formula	system	theory	remark	relaxation energy (charge -2, from the geometry of charge -3) [eV]	relaxation energy (charge -3, from the geometry of charge -2) [eV]
monoclinic HfO2	Ni_Hf, total magnetic moment 2 μB for q = -2 and 1 μB for q = -3	HISS	a lower electronic state was found; such values missed their lab check	1.62	1.49